Computed values

HSE06 predicts that ilmenite MgO3Sn has a theoretical band gap of 4.56 eV. As measured, MgO3Sn (phase not stated) has an optical gap of 3.38 eV (film, direct allowed, spray-deposited from 1:1 Mg:Sn solution, annealed at 500 C, Tauc plot).
r²SCAN+rVV10 predicts that AuI2Tl [I-42m] has a shear elastic modulus of 6 GPa and a modulus of elasticity in tension of 15 GPa.
PBE predicts that MoPt3 [P6_3/mmc] has a volumetric mass density of 18.19 g/cc, an energy above the lowest-energy combination of other phases of 67 meV/atom, an energy of cohesion of 5.97 eV per atom and a N(E_F) of 0.76 per eV per atom.
r2SCAN predicts that Cs2F6RbY [P2_1/c] has a net spin moment of 0.00 μB per atom.
r²SCAN+D4 predicts that BF5H3P [Cm] has a volumetric mass density of 2.18 g/cc and an energy above the lowest-energy combination of other phases of -35 meV/atom.
r2SCAN predicts that EuGa2H8 [P-1] has an E_f of -0.18 eV per atom.
r²SCAN+rVV10 predicts that CaTe4ThTl2 [I-42m] has a V/N of 33.6 A^3/atom.
r²SCAN+rVV10 predicts that Br4HgRb2 [Pbam] has a shear elastic modulus of 7 GPa and a modulus of elasticity in tension of 20 GPa.
r²SCAN+rVV10 gives CuNaTe [P6_3/mmc] a theoretical band gap of 1.15 eV.
r²SCAN+rVV10 gives Cd3Mg3Mn2Te8 [Pmn2_1] an E_f of -0.69 eV per atom.
PBE gives CrS6ScSi2 [P2/c] a maximum magnetic moment on an individual atom of 2.64 Bohr magnetons, a magnetization of 0.00 T and a FM stabilisation energy against the most favourable competing order of -21 meV per magnetic atom.
PBEsol+U+V gives Mn2Na3O5 [P-1] (element: Mn) an average U value from linear response theory of 7.16 eV, a metal–ligand Hubbard ⟨V⟩ (LR) of 1.02 eV and a PBEsol+U+V d-orbital weight at the VBM of 14 %.
r2SCAN gives C15 Co2Hf a volumetric mass density of 12.04 g/cc, an energy of cohesion of 5.55 eV per atom and a N(E_F) of 0.43 per eV per atom.
PBE predicts that YCuZnSi2 [I-4m2] has an E_f of -0.47 eV per atom.
HSE06 gives Rb3Pt2Sc3S10 [Cm] a theoretical band gap of 2.21 eV.
r2SCAN gives CeY2Pt3 [Cmcm] a V/N of 22.7 A^3/atom.
r²SCAN+U gives Mn3O4 [Pbam] a volumetric mass density of 5.29 g/cc. Experimentally, Mn3O4 (hausmannite, I41/amd) has a density of 4.8 g/cm³.
r²SCAN+D4 predicts that GeI3Li [P3m1] has a V/N of 34.4 A^3/atom.
PBE gives BeNNiSc [P4/nmm] a shear elastic modulus of 86 GPa and a modulus of elasticity in tension of 218 GPa.
the RPA on formation and cohesion (on PBEsol's orbitals) gives P3Y4 [R-3m] a formation energy in the random phase approximation of -1.54 eV per atom and a RPA atomization energy per atom of 5.28 eV per atom.
PBE predicts that Co2MnSc [Fm-3m] has a theoretical band gap of 0.00 eV.
r²SCAN+rVV10 predicts that CaZn2Sb2 [P-3m1] has a volumetric mass density of 5.48 g/cc, an energy above the lowest-energy combination of other phases of -40 meV/atom and an energy of cohesion of 2.79 eV per atom.
PBE predicts that CdCl3K [Pnma] has a theoretical band gap of 3.55 eV.
r2SCAN gives SrNiP [P63/mmc] (no spin) an E_f of -0.95 eV per atom.
HSEsol predicts that Na2CdAl2Te5 [C2] has a theoretical direct band gap of 2.57 eV, a volumetric mass density of 4.19 g/cc and an energy above the lowest-energy combination of other phases of 59 meV/atom.
r²SCAN+rVV10 predicts that Cl4OU [I4/m] has a volumetric mass density of 4.17 g/cc, an energy above the lowest-energy combination of other phases of 25 meV/atom and an energy of cohesion of 4.46 eV per atom.
r2SCAN gives AuS2V [R3m] a shear elastic modulus of 36 GPa and a modulus of elasticity in tension of 93 GPa.
r2SCAN gives ordered PtSn0.5Si0.5 [P2_12_12_1] a net spin moment of 0.00 μB per atom.
PBE gives As3Ca4Y [I4/mcm] a net spin moment of 0.00 μB per atom.
r²SCAN+U+rVV10 predicts that MnO4P [C2/c] has a volumetric mass density of 3.33 g/cc. In the lab, MnO4P (purpurite, Pnma) shows a density of 3.4 g/cm³.
r²SCAN+rVV10 predicts that LiAlSiSe4 [I-4] has a volumetric mass density of 3.79 g/cc, an energy above the lowest-energy combination of other phases of 11 meV/atom and an energy of cohesion of 3.92 eV per atom.
r2SCAN predicts that BaLa2Sb4 [R-3m] has a theoretical band gap of 0.00 eV.